First-principles data

compound & space group & theory & elastic constant C12 [GPa] & elastic constant C13 [GPa] & elastic constant C33 [GPa] & elastic constant C44 [GPa] & largest spin moment on one atom [μB] & Poisson's ratio (Hill average) \\
\hline
EuPt intermetallic & P6$_{3}$/mmc, No. 194 & DFT-PBEsol & 59.38 & 61.43 & 166.9 & 32.12 & 6.695 & 0.337 \\